Calculated properties

According to PBEsol on HSE06 geometries, the Si-C pair (SiAl–CO) in corundum (Al₂O₃) (+1 charge state, S = 1, near-C1 symmetry) has a summed spin population Σρ(Al) of 0.18 electrons, a summed spin population Σρ(C) of 1.35 electrons, a summed spin population Σρ(O) of 0.47 electrons and a summed spin population Σρ(Si) of 0.01 electrons.